Q: What does PBEsol+DMFT give for a film with its surfaces parallel to the (101̄0) planes of Sn₂AuCo₃ (approximately 11 Å thick, indexed in the ordered unit cell, with Si on the outermost Sn sites)?
A: The largest lasting moment of a d shell in the paramagnet is 1.086 μB, the largest instantaneous moment of a d shell is 1.616 μB and the mass enhancement of the quasiparticles is 2.683.

Task: estimate the PBEsol+DMFT result for the trigonal CoIr (101̄0) surface (space group P3̄m1, no. 164) (6.9 Å thick film).
Answer: largest lasting moment of a d shell in the paramagnet 1.221 μB, largest instantaneous moment of a d shell 1.769 μB and mass enhancement of the quasiparticles 2.442

Q: What does PBEsol+DMFT give for a neutral Zr-on-Co antisite in Zr3Co2Au (space group P4/mmm) (24-atom cell)?
A: The largest lasting moment of a d shell in the paramagnet is 0.450 μB and the largest instantaneous moment of a d shell is 1.496 μB.

Q: What does PBEsol+DMFT give for a nickel-on-iron substitution (next to 2 Al and 12 Fe) in tetragonal AlFe₃ (space group P4/mmm, no. 123) (sublattice concentration 1/24)?
A: The largest lasting moment of a d shell in the paramagnet is 2.186 μB and the largest instantaneous moment of a d shell is 2.540 μB.